Calculated properties

We ran DFT (r2SCAN) on InAuAlAs3 in Cm and found that its atomic volume is 25.1 Å³ per atom.